Calculated properties

silanol-terminated SiO2(101) in the α-cristobalite structure, αOH = 4.9 OH/nm² (single silanols only), reaction O-Ni(C5H5)* + NH3 → O-Ni(NH2)* + CpH (co-reactant's ligand exchange; following O-H* + NiCp2 → O-Ni(C5H5)* + CpH; the grafted Ni is bonded to one O of the surface), 1.63 nm² supercell | r²SCAN+rVV10 (remark: this method missed its lab check on barriers) | activation barrier from the adsorbed state 2.07 eV | TS energy vs. separated reactants 1.02 eV | Eb,rev referenced to the adsorbed products 0.60 eV | overall kinetic barrier for reaction and desorption (largest cumulative climb between any state and a later one) 2.44 eV